Compound & Space group & System & Functional & Calculated max. energy gap near E_F [eV] & Calculated energy gap between occupied and unoccupied states [eV] \\
\hline
cubic HfNF & F-43m, cubic & Zr incorporated on the Hf sublattice, 1 out of 16 & HSE06@PBE & 5.416 & 5.416 \\